DFT results

Within GFN1-xTB (tight binding), orthorhombic Ga₃PAs₂ (space group Imm2, orthorhombic) is found to have a bulk modulus of 60 GPa.
hexagonal TaTiN₂ (space group P6̄m2, hexagonal) was studied in MACE-MPA-0 (machine-learned potential), where its bulk modulus equals 309 GPa.
HfZr3S8 (space group P-42m) was studied in SevenNet-0 (machine-learned potential) (remark: doubtful: the cell is unstable against strain in DFT), where its bulk modulus equals 121 GPa.
Ta6AlSiC4 (space group P-6m2) was studied in PET-OMat-S (machine-learned potential), where its bulk modulus equals 232 GPa.
Measurements on HgTe (F-43m) find a bulk modulus of 42.3 GPa (zincblende). Within LDA, coloradoite (HgTe) is found to have a bulk modulus of 48 GPa.
Nb2Mo (space group Fmmm) was studied in PBEsol, where its bulk modulus equals 211 GPa.
Within PET-OMat-S (machine-learned potential), orthorhombic NiCoB₂ (space group Pmn2₁, orthorhombic) is found to have a bulk modulus of 277 GPa.
cubic MoFe₂Al (space group Fm3̄m, cubic) was studied in revPBE (remark: not the ground state), where its bulk modulus equals 215 GPa.